Q: What does HSE06 give for trigonal C1 N1 Ta2 V2 in P-3m1?
A: The E<sub>form</sub> is -0.82 eV atom⁻¹.

Task: estimate the vdW-DF2 result for orthorhombic ordered Zr<sub>0.5</sub>Ti<sub>0.5</sub>S<sub>2</sub> in Imma.
Answer: E<sub>form</sub> -1.61 eV atom⁻¹

Task: estimate the r2SCAN+D3(BJ) result for monoclinic Ba2 Br2 Hg1 O2 in C2/m (remark: doubtful: it includes the strain energy of another functional's geometry).
Answer: E<sub>form</sub> -2.28 eV atom⁻¹

Task: estimate the MACE-MPA-0 (machine-learned potential) result for tetragonal ordered Mg<sub>0.5</sub>Cd<sub>0.25</sub>Zn<sub>0.25</sub>S in P-4m2.
Answer: E<sub>form</sub> -1.07 eV atom⁻¹

Task: estimate the MS2 result for cubic ordered Ba<sub>0.25</sub>Sr<sub>0.75</sub>Te in Pm-3m.
Answer: E<sub>form</sub> -1.85 eV atom⁻¹

Task: estimate the LDA result for CuC2NH2Br in P-1 (remark: doubtful: it includes the strain energy of another functional's geometry).
Answer: E<sub>form</sub> -0.20 eV atom⁻¹

Task: estimate the RPA@r2SCAN result for monoclinic As1 Br1 S1 in P2<sub>1</sub>/m.
Answer: E<sub>form</sub> -0.36 eV atom⁻¹

Task: estimate the HSE06 result for tetragonal Pd2 Ta3 in I4/mmm (remark: doubtful: it includes the strain energy of another functional's geometry).
Answer: E<sub>form</sub> -0.40 eV atom⁻¹

Task: estimate the r2SCAN+rVV10 result for rhombohedral Br6 Na2 Ru1 in R-3.
Answer: E<sub>form</sub> -1.18 eV atom⁻¹

Q: What does MS1 give for YTiPdCu in F-43m?
A: The E<sub>form</sub> is -0.33 eV atom⁻¹.

Task: estimate the r2SCAN result for CaAlYZn in P4mm.
Answer: E<sub>form</sub> -0.33 eV atom⁻¹

Task: estimate the SevenNet-l3i5+D3(BJ) (machine-learned potential) result for monoclinic O4 P1 Sc1 in P2/c.
Answer: E<sub>form</sub> -2.62 eV atom⁻¹